{"compound": "CsDySb2Se5", "space_group": "Pnma", "method": "HSE", "remark": "4f levels left out", "calculated energy gap [eV]": 1.42}
{"compound": "triclinic Tl2Ag2HgZn3As4Se12", "space_group": "P1", "method": "HSE", "calculated energy gap [eV]": 2.16}
{"compound": "GeSiS4", "space_group": "I-4", "method": "r²SCAN", "calculated energy gap [eV]": 2.79}
{"compound": "HgAs2", "space_group": "I4122", "method": "HSE", "calculated energy gap [eV]": 0.00}
{"compound": "triclinic Ir4Ge5Te3", "space_group": "P1", "method": "r²SCAN+rVV10", "calculated energy gap [eV]": 0.00}
{"compound": "tetragonal magnesium dibromide", "space_group": "P42/mnm", "method": "G0W0 with spin-orbit coupling", "calculated energy gap [eV]": 5.93, "expt.": "MgBr2 (P-3m1): band gap = 8.2 eV"}
{"compound": "orthorhombic silicon(II) sulfide", "space_group": "Cmc21", "method": "HSE", "calculated energy gap [eV]": 0.78}
{"compound": "monoclinic zinc metasilicate", "space_group": "P21", "method": "DD-RSH-CAM with spin-orbit coupling", "calculated energy gap [eV]": 8.23}
{"compound": "tetragonal ZnBeSi2N4", "space_group": "I-4", "method": "HSE", "calculated energy gap [eV]": 4.79}
{"compound": "CaBi2O4", "space_group": "C2/m", "method": "HSE", "calculated energy gap [eV]": 3.82}
{"compound": "monoclinic LuTiTaO6", "space_group": "P21/c", "method": "HSE", "calculated energy gap [eV]": 5.27}
{"compound": "orthorhombic BaFe2N2", "space_group": "Pmmn", "method": "r²SCAN", "calculated energy gap [eV]": 0.00}
{"compound": "HgIn2O2IBr2", "space_group": "P-1", "method": "r²SCAN+rVV10", "calculated energy gap [eV]": 2.05}
{"compound": "tetragonal Tl2CdSiTe4", "space_group": "I-42m", "method": "HSE", "calculated energy gap [eV]": 1.06}
{"compound": "monoclinic Cs4HgGa2GeTe8", "space_group": "Cc", "method": "HSE", "calculated energy gap [eV]": 0.90}
{"compound": "monoclinic Li2Ga3AlAs2Te4", "space_group": "Cm", "method": "DD-r²SCANH with spin-orbit coupling", "calculated energy gap [eV]": 1.59}